{"formula": "C5H8N4O4", "sg": "Cc", "xc": "r²SCAN+rVV10", "second-order elastic constant C44 [GPa]": 9.9, "second-order elastic constant C55 [GPa]": 12.3, "second-order elastic constant C66 [GPa]": 12.4, "second-order elastic constant C15 [GPa]": 7.5, "second-order elastic constant C25 [GPa]": 0.9, "second-order elastic constant C35 [GPa]": 9.1}